DD-PBE0 gives interstitial Cl in amorphous In-Ga oxide (In:Ga = 3:1) (at a site where it rests at charge -1 as a chloride ion, with Cl bonded to In at 2.54 Å, In at 2.60 Å, In at 2.90 Å, Fermi level at the conduction band minimum, against ½Cl2) (remark: a learned potential made the glass; not checked against measurements; one site in one model) a formation energy (charge -1) of 0.04 eV.
r2SCAN + Boltzmann transport predicts that Al2O3/Rh(100) interface with fcc Rh and a thin melt-quenched Al2O3 layer (areal atomic density of layer 52 nm⁻², 2 samples averaged, 116 Å² periodic surface cell) (remark: this method missed its lab check; a learned potential made the layer) has a diffuseness 1 - p of electron scattering (share of drift momentum lost, 0 if specular) of 0.701 and an added resistivity times thickness per surface of a thick film of 4.67 μΩ cm nm.
DD-r2SCAN predicts that Sb on Al's site in alpha-Al2O3 (R-3c) (net spin 1 μB at charge -3 and 0 μB at charge -4, in a metastable form at charge -3) (remark: one charge is never the lowest (negative U); an unsure charge correction; such values missed their lab check) has a vertical emission energy if radiative (electron capture at charge -3) of 0.37 eV, a vertical photoionization energy (electron release from charge -4) of 3.39 eV, a vertical emission energy if radiative (hole capture at charge -4) of 6.76 eV and a vertical photoionization energy (hole release from charge -3) of 9.78 eV.
harmonic transition-state theory on RPBE//rev-vdW-DF2 predicts that the reaction Nb(CH3O)2* + H* → Nb(CH3O)* + CH3OH* on Si-terminated NbSi2(10-12) (remark: a lower path, on which other bonds change too, may exist; only an estimate, as no saddle converged) has a log10 of the forward rate constant in s⁻¹ (200 °C, per site at unit coverages) of -8.7, a log10 of the forward rate constant in s⁻¹ (300 °C, per site at unit coverages) of -4.9, a log10 of the forward rate constant in s⁻¹ (400 °C, per site at unit coverages) of -2.3 and a log10 of the backward rate constant in s⁻¹ (300 °C, per site at unit coverages) of 1.8.
r²SCAN predicts that an O atom (bonded to 3 Ga; 3.88 Å from the defect) at interstitial H (charge +1; as a hydroxyl; nearest metals Ga at 2.4 Å, Ga at 2.4 Å, In at 2.9 Å, In at 3.1 Å and Ga at 3.1 Å) in amorphous mixed oxide of indium, gallium and zinc in the atomic proportions 2:2:1 (remark: such values missed their lab check; a learned potential made the glass) has a quadrupole coupling C_Q of ¹⁷O of 5.95 MHz and a field-gradient asymmetry η of 0.43.
G0W0@r2SCAN + r2SCAN relaxation energies predicts that interstitial Cr in tetragonal BaTiO3 (P4mm) (remark: the perfect host is probably unstable at 0 K; a lower state may be missing; less sure for a partly filled d or f shell; an unsure finite-size correction; a charge may not be stable; the host's gap is unsure; not converged with the cell's size; not checked against measurements) has a transition level above valence band (+6/+5) of 0.36 eV.
ωB97X-D3(BJ) gives the complex of RhClF5 with Al(CH3)2F formed when RhF6 and Al(CH3)2Cl exchange ligands in the gas phase (spin-3/2 state) a Al-F distance (bond that the reaction forms) of 1.66 Å and a Al-F Mayer bond order (bond that the reaction forms) of 1.10.
TASK predicts that O vacancy with added H near the amorphous Al2O3/amorphous InGaZnO4 interface (2.5 Å from interface 2 on the amorphous InGaZnO4 side) (remark: one site in one model; shallow levels aren't counted; the passivant doesn't stay bonded at the defect; includes a wider rearrangement of the stack; its depth differs with its charge) has a stable charge with the Fermi level at the VBM of amorphous InGaZnO4 of 3 e and a stable charge with the Fermi level at the CBM of amorphous InGaZnO4 of 1 e.
HSE06+D3(BJ)//r2SCAN+rVV10 predicts that Ni_6 cluster supported on a MoSe2 monolayer (most favorable adsorption geometry found, cluster unreacted with the surface) (remark: the same calculation in r2SCAN+rVV10 missed its lab check) has a binding energy per atom against isolated adatoms (positive if bound) of 0.27 eV and a binding energy per atom against free atoms (positive if bound) of 2.39 eV.
scalar-relativistic Hartree-Fock gives an isolated neutral Pd–Hf atom pair (lowest-lying state found, measured from the free-atom dissociation limit) (remark: not checked against measurements) an interaction energy (0.35 Å apart) of 10956.6 eV, an interaction energy (0.4 Å apart) of 7483.5 eV, an interaction energy (0.45 Å apart) of 5189.2 eV, an interaction energy (0.5 Å apart) of 3641.7 eV, an interaction energy (0.6 Å apart) of 1936.9 eV and an interaction energy (0.7 Å apart) of 1100.4 eV.
RPBE on rescaled r2SCAN geometries predicts that Cl trapped at a vacancy in Ru (P63/mmc) (Cl next to 9 Ru) (remark: not checked against measurements; the small cell strains the interstitial, raising its energy) has a binding energy of interstitial Cl to the vacancy (positive if they attract, without zero-point energy) of 5.67 eV and a binding energy of interstitial Cl to the vacancy (positive if they attract, with zero-point energy from r2SCAN) of 5.71 eV.
HSE06 on r2SCAN+rVV10 geometries gives anatase TiO2 with 1 La for Ti and 1 F for O in 8 formula units (lowest arrangement found, stress-free) (remark: the same calculation in r2SCAN+rVV10 missed its lab check; the rutile cell is partly reconstructed; these methods wrongly put other TiO2 phases below rutile) an energy relative to the rutile phase of -73.3 meV per formula unit.
HSE06 predicts that the zinc interstitial in ceria (cerium dioxide) (Δμ_i = 0 for all elements, relative to the elemental phases) (remark: a lower state may be missing; not checked against measurements) has a formation energy with Fermi level in mid gap of 0.12 eV, a most stable charge with Fermi level in mid gap of 2 e, a formation energy with Fermi level at valence band top (charge +2) of -3.51 eV and a formation energy with Fermi level at valence band top (charge +1) of -0.44 eV.
scalar-relativistic r2SCAN predicts that an isolated neutral Se–Rb atom pair (sign convention: + for a positive Rb end, state: lowest found) has a dipole moment (1.3 Å apart) of 0.41 D, a dipole moment (1.4 Å apart) of 0.42 D, a dipole moment (1.5 Å apart) of 0.02 D, a dipole moment (1.6 Å apart) of -1.18 D, a dipole moment (1.8 Å apart) of 3.14 D and a dipole moment (2 Å apart) of 5.54 D.
LDA predicts that layered hexagonal AlN alloyed with Zn and Ti (12.5% and 12.5% of the cation sublattice, respectively), flat layers imposed (fully relaxed Al36Zn6Ti6N48 supercell, one special quasi-random structure) (remark: not checked against measurements) has an energy relative to the wurtzite phase of 118.7 meV per formula unit.
r²SCAN gives a free-standing 0.81 nm diameter [010] nanowire of TiSi2 (Fddd) (with a the shortest axis and c the longest, 30 atoms per repeat, as Ti10Si20) (remark: partly reconstructed from the ideal cut; magnetic here, unlike the bulk, perhaps spuriously; functionals differ widely on its moments) a density of states at the Fermi level of 0.298 states/(eV atom).
r2SCAN+rVV10 gives one Ar atom in non-crystalline ZrO2 (most stable site in a single supercell, center 2.24 Å from the nearest unperturbed host atom, shortest guest–host distance d(Ar–O) = 2.59 Å, static) (remark: a learned potential made the glass) a harmonic wavenumber of the guest with the glass held still (highest mode) of 260 cm-1, a harmonic wavenumber of the guest with the glass held still (2nd highest mode) of 190 cm-1 and a harmonic wavenumber of the guest with the glass held still (3rd highest mode) of 120 cm-1.
GGA-PBEsol gives randomly placed Cl atoms on N sites in Ta2N (P-3m1) (12.1 per 100 lattice sites, or 36% of the N sites) (remark: the lattice partly rebuilt itself on relaxing; a cell changed shape, which a film might not allow; not fully relaxed) a root-mean-square displacement of the atoms from their lattice sites of 0.60 Å and a largest principal strain against the perfect crystal at equal volume (in any cell, uncertain by up to 2 points) of 16.0 %.
ωB97M-V//ωB97X-D3(BJ) gives gaseous LaCl(SMe) (name: chloro(methanethiolato)lanthanum) (remark: not checked against measurements) an adiabatic ionization energy of 5.47 eV.
rev-vdW-DF2//r2SCAN+rVV10 predicts that the reaction SiH3* → SiH2* + H* (decomposition of an adsorbed fragment; the group's H moves to a surface Si atom that is three or more bonds from its site, and its Si atom bonds to a surface Si atom that is bonded to its site) at the two atoms of one dimer (Si-SiH3 and Si-H) on otherwise clean 2×1-reconstructed Si(001) with one C atom at the closest like top site that shares no bond with the site (surface cell area 2.36 nm²) (remark: r2SCAN+rVV10 missed its lab check on barriers; a bare dimer is flat rather than buckled in some state; a lower path may exist; a spin crossing wasn't calculated; a structure isn't fully relaxed; its electronic state is in doubt) has an activation barrier of 1.08 eV.
RPBE//rev-vdW-DF2 predicts that the reaction BBB* → B2* + B* on Ru/Si-terminated CsCl-type RuSi(110) (remark: not checked against measurements; the surface itself rearranges) has a reaction energy (each species adsorbed separately) of 0.67 eV.
rev-vdW-DF2//r2SCAN+rVV10 gives the removal of one surface atom as IrCl3(g) on Cl-covered Ir(111) at a coverage of 5.2 Cl atoms/nm², starting from the clean surface (surface unit cell of 0.76 nm²) (remark: not checked against measurements; an upper bound) a removal energy (at the easiest site found, with any ligands taken from the surface) of 7.23 eV.
ωB97M-V//ωB97X-D3(BJ) predicts that the reactant-side complex (gas-phase ligand exchange, NbCl5 + SiH(CH3)3 → NbHCl4 + SiCl(CH3)3) (spin-zero state) (remark: not checked against measurements) has an enthalpy at 298 K relative to the separated reactants of -42.7 kJ/mol.
LAK on r2SCAN geometries predicts that an In atom (bonded to 4 O and 1 H; to 5 O without the defect; 1.86 Å from the defect) at an O vacancy holding two H (charge +2; as one H on metal and a hydroxyl; the missing O was bonded to 2 In and 2 Zn; nearest metals In at 2.0 Å, Zn at 2.1 Å, In at 2.7 Å, Zn at 3.3 Å and Zn at 3.4 Å) in amorphous In-Zn-O with In:Zn = 2:1 (remark: such values missed their lab check, which had only other elements; a learned potential made the glass) has a quadrupole coupling C_Q of ¹¹⁵In of 250 MHz.
PBEsol (partly with r2SCAN force constants) + T-matrix and Boltzmann transport gives Sn on Si's site in diamond cubic Si (Fd-3m) (neutral, 1e20 defects/cm³) (remark: the same calculation in r2SCAN missed its lab check) a mean phonon-defect scattering rate from the mass change alone (1 THz) of 0.41 ns⁻¹, a mean phonon-defect scattering rate from the mass change alone (1.5 THz) of 3.1 ns⁻¹, a mean phonon-defect scattering rate from the mass change alone (2 THz) of 21 ns⁻¹, a mean phonon-defect scattering rate from the mass change alone (3 THz) of 160 ns⁻¹, a mean phonon-defect scattering rate from the mass change alone (4 THz) of 53 ns⁻¹ and a mean phonon-defect scattering rate from the mass change alone (6 THz) of 50 ns⁻¹.
r²SCAN gives an O atom (bonded to 3 In at 2.05 to 2.12 Å) in amorphous In-Ga oxide (In:Ga = 2:1) (defect-free, quenched sample 2) (remark: such values missed their lab check; a learned potential made the glass) a quadrupole coupling C_Q of ¹⁷O of 5.21 MHz and a field-gradient asymmetry η of 0.09.
r²SCAN predicts that interstitial nitrogen diffusion in tantalum carbide (Fm-3m) (remark: not checked against measurements) has a migration barrier for diffusion in three dimensions (without zero-point energy) of 1.09 eV and a migration barrier for diffusion in three dimensions (with zero-point energy) of 1.04 eV.
r2SCAN+rVV10 gives a T-phase (P42/nmc) HfO2 (112) film with 8 layers of metal ions and vacuum on both sides (orientation given for a 3.6 × 3.6 × 5.2 Å bulk cell, each surface carrying 3 adsorbed HF per 36 Å²) (remark: not checked against measurements; it may have no barrier to the lower form; only metastable) a spacing between cation layers 1 and 2 (counted from the surface, mean of both faces) of 1.709 Å, a spacing between cation layers 2 and 3 (counted from the surface, mean of both faces) of 1.917 Å, a spacing between cation layers 3 and 4 (counted from the surface, mean of both faces) of 1.796 Å and a spacing between cation layers 4 and 5 (counted from the surface, mean of both faces) of 1.840 Å.
HISS + transition-state theory with a kT/h prefactor gives a dangling bond on a Si atom back-bonded to three Si, near the interface between SiO2 and Si-strained Si0.75Ge0.25(001) (0.8 Å into the Si0.75Ge0.25 from interface 2, total charge +1, reaction: Si-H + H on an anion → bare Si + H2) (remark: one path at one site in one model; the H2 is bound to the site; the same calculation in HSE06 missed its lab check) a log10 of the zero-point-corrected reverse rate per second (at 125 °C) of 8.8 and a log10 of the zero-point-corrected reverse rate per second (at 400 °C) of 10.7.
HSE06 on r2SCAN geometries gives an extra Mo atom in amorphous SiBCN with 8% H (mean over cells' lowest sites) (remark: not checked against measurements; the glass is a bond-switching model; the guest binds to a flaw of the glass in some cells; charge or spin leaves the guest in some cells) a transition level above valence band (+2/+1) of 0.70 eV.
B3LYP-D4/C-PCM with no outer waters gives [Fe(NH3)3(OH)(H2O)2]2+ in water (octahedral, S = 5/2) a shortest bond length from Fe to ammonia of 2.135 Å, a longest bond length from Fe to ammonia of 2.176 Å, a bond length from Fe to hydroxide of 1.851 Å and a bond length from Fe to water of 2.176 Å.
RPBE//r2SCAN+rVV10 gives the reaction BCl3(g) + H* → BCl2* + HCl(g) (exchange with a surface group; the two bonds swap partners) at a surface Ge atom next to Si on Si(001)-(2×1)-H surface (surface cell area 2.36 nm²) (remark: not checked against measurements) an activation barrier (from the adsorbed state) of 1.63 eV, a transition-state energy (relative to the separated reactants) of 1.84 eV, a reverse barrier (from the adsorbed products) of 0.90 eV and an overall barrier (largest rise from any state to a later one, desorption included) of 1.84 eV.